DFT results

At the HSE06 with spin-orbit coupling level, orthorhombic HfSe$_5$ in No. 63 shows a SOC-included electronic gap at the HSE06 level of 0.11 eV and a topological bandgap E$_g$,topo (HSE06) of 0.00 eV. According to HSE06 with spin-orbit coupling, α-quartz beryllium difluoride has a SOC-included electronic gap at the HSE06 level of 10.77 eV. According to HSE06 with spin-orbit coupling, trigonal Ge$_2$Se$_3$ in No. 162 has a SOC-included electronic gap at the HSE06 level of 1.25 eV, a signed inversion gap at the HSE06 level (positive if normal, negative if inverted) of 1.25 eV and a topological bandgap E$_g$,topo (HSE06) of 0.00 eV. According to HSE06 with spin-orbit coupling, HfTeS in P3m1 has a SOC-included electronic gap at the HSE06 level of 0.04 eV and a signed inversion gap at the HSE06 level (positive if normal, negative if inverted) of 0.85 eV.